- wurtzite ZnO with Be on 25% of the cation sites, stress-free, one quasi-random Zn36Be12O48 cell, lowest unconstrained path found for polarization reversal in 48 formula units: HSE06 on r²SCAN+rVV10 geometries calculated bandgap energy (at the transition state) 3.3 eV
- Pbcn-phase HfO2 with Al and Nb substituting 6.25% and 6.25% of the cations, respectively, unstressed, disorder represented by a single Hf28Al2Nb2O64 quasirandom cell: DFT (r2SCAN) (remark: not checked against measurements) calculated bandgap energy (counting any defect levels) 3.9 eV
- ZrO2 (polar orthorhombic, No. 29) doped with Ga and Ta on 6.25% and 6.25% of the cation sites respectively, fully relaxed, one Zr28Ga2Ta2O64 SQS, lowest unconstrained polarization switching pathway found for 32 f.u.: HSE06 on r²SCAN+rVV10 geometries calculated bandgap energy (at the transition state) 5.5 eV
- Pca2₁ HfO2 with 6.25% Y on cation sites and 3.12% F on anion sites, cell relaxed to zero stress, single Hf30Y2O62F2 SQS, all units switched together via the tetragonal structure: HSE06 on r²SCAN+rVV10 geometries (remark: the tetragonal structure is distorted) calculated bandgap energy (at the transition state) 6.3 eV